orthorhombic HfSnSiGeO<sub>8</sub> (#35) by r²SCAN -> longitudinal speed of sound in a polycrystal 7.749 km/s, transverse speed of sound in a polycrystal 4.305 km/s, elastic Debye temperature 654.0 K
cubic Si<sub>3</sub>As<sub>4</sub> (#215) by RPBE -> longitudinal speed of sound in a polycrystal 5.046 km/s, transverse speed of sound in a polycrystal 3.039 km/s, elastic Debye temperature 353.1 K
cubic Sn<sub>3</sub>SiGe<sub>4</sub> (#215) by GGA-PBE -> longitudinal speed of sound in a polycrystal 4.334 km/s, transverse speed of sound in a polycrystal 2.564 km/s, elastic Debye temperature 279.2 K
cubic InN (#216) by GGA-PBEsol (remark: doubtful) -> longitudinal speed of sound in a polycrystal 5.392 km/s, transverse speed of sound in a polycrystal 2.667 km/s, elastic Debye temperature 357.4 K [expt.: InN (P63mc): Debye temperature = 660 K (298 K)]
monoclinic In<sub>2</sub>Al<sub>5</sub>Ga<sub>3</sub>Sb<sub>10</sub> (#6) by PET-OMat-S (machine-learned potential) -> longitudinal speed of sound in a polycrystal 4.015 km/s, transverse speed of sound in a polycrystal 2.292 km/s, elastic Debye temperature 240.4 K
NaCl-type SnSe by GGA-PBEsol (remark: doubtful) -> longitudinal speed of sound in a polycrystal 3.983 km/s, transverse speed of sound in a polycrystal 2.220 km/s, elastic Debye temperature 247.8 K [expt.: SnSe (Pnma): transverse speed of sound = 1250 m/s, or 1.25 km/s (ultrasonic pulse echo), Debye temperature = 142 K (single crystal, 300 K, from elastic constants, from sound velocities along b, ultrasonic pulse-echo); SnSe (α, Pnma): longitudinal speed of sound = 2717 m/s]
rock-salt ScN (Fm-3m) by MACE-MPA-0 (machine-learned potential) -> longitudinal speed of sound in a polycrystal 9.809 km/s, transverse speed of sound in a polycrystal 6.204 km/s, elastic Debye temperature 899.9 K [expt.: Debye temperature = 721 K]
InP by PET-OMAD-S (machine-learned potential) -> longitudinal speed of sound in a polycrystal 4.710 km/s, transverse speed of sound in a polycrystal 2.578 km/s, elastic Debye temperature 291.0 K [expt.: longitudinal speed of sound = 5.16 km/s, transverse speed of sound = 3.1 km/s (zincblende, 300 K), Debye temperature = 420 K (zincblende, 273 K, calorimetric)]